First-principles data

With SCAN, we obtain for NiPtZn$_{6}$ (space group P4/mmm) (m/n superlattice, m = 1, n = 1) a calculated band gap E$_{g}$ of 0.00 eV.